Computed values

With r²SCAN, we obtain for the 11 non-hydroxyl O atoms (those within 4 Å of the defect) at interstitial H (charge -1; as a hydroxyl; nearest metals Ga at 2.3 Å, Zn at 2.4 Å, In at 2.6 Å, Zn at 2.9 Å and In at 3.0 Å) in low-density a-InGaZnO4 model with ρ = 4.75 g·cm⁻³ (remark: not checked against measurements; a learned potential made the glass; metals trap two of the electrons, and in HSE06 such forms are almost never as stable as charge +1; without the cell's charged background, about 0.2 eV higher per unit of positive charge) an initial-state ⟨EB(defect) − EB(no defect)⟩ for the O 1s level of the same atoms of -0.16 eV.